DFT results

According to r2SCAN+rVV10, F-43m aluminum arsenide (100) on top of I41/amd indium sulfide (001) has a separation work of 1.77 J/m², a minimum interfacial distance of 2.22 Å and an interfacial dipole of -0.97 eV. According to r2SCAN+rVV10, the potassium (110)/TiAl-ended Ti3AlC (001) interface has an ideal work of separation (W_sep) of 0.75 J/m², a work of adhesion (limited to the metal's work of cohesion) of 0.26 J/m², a Young–Dupré contact angle of 0 deg and an equilibrium interfacial distance d0 of 3.22 Å.